Simulation summary

Compound	Symmetry	Method	Remark	net magnetic moment μ [μB/atom]
Cr2TiGeSe6	Fdd2	DFT (r2SCAN)	-	0.60
BiSbSe4	P-1	r²SCAN+rVV10	-	0.00
Sr2YbSi3O9	C2/c	DFT (r2SCAN)	-	0.00
Cu2Be2O5	Pm	DFT (r2SCAN)	the magnetic order is undecided	0.02
Ti2Se5 (titanium selenide)	R-3m	r²SCAN+rVV10	the magnetic order is undecided	0.01
Ti2GaGe2 (titanium gallium germanide)	P4/mbm	DFT (r2SCAN)	the magnetic order is undecided	0.18
LiAlB4C4	C2/m	DFT (r2SCAN)	-	0.00
TiCrMnC (titanium chromium manganese carbide)	P4/mmm	DFT (PBEsol)	-	0.24